Calculated properties

According to r²SCAN+rVV10, the (10-16) surface of BaTh3As4 (space group P63/mmc) has a surface formation energy of 1.25 J m-2. According to HSE06, Y4C7 (space group P21/c) has a ΔHf of -0.35 eV per atom. According to r²SCAN+rVV10, tetragonal HgZnSe2 (space group #115) has a ρ of 6.90 g/cm^3, a formation energy with respect to competing phases of 27 meV/atom and a crystal binding energy relative to isolated atoms of 2.47 eV per atom. According to r²SCAN, tetragonal AgMg2InTe4 (space group #121) has a modulus of rigidity of 14 GPa and a Young's modulus of 36 GPa.